First-principles data

At the DFT-PBEsol level, Al incorporated on the Sn sublattice (next to 2 Si and 2 Sn) in Sn4Ge3Si9 in Pm (on 1 of 8 sublattice sites) shows a substitution energy of 0.1 eV.